The band of the O-H stretch of weakly hydrogen-bonded OH bonded to Si (one mode per cell) at the reacting site after the step O-H* + SiMe3Cl → O-SiMe2Cl* + CH4 on amorphous SiO2 surface model (OH coverage = 4.1 nm⁻²) (1.5 nm² cell) was studied in rev-vdW-DF2 (remark: such values missed their lab check in r2SCAN+rVV10; one small patch, and a learned potential made the glass; the product may have lower forms), where its harmonic wavenumber equals 3418 cm-1.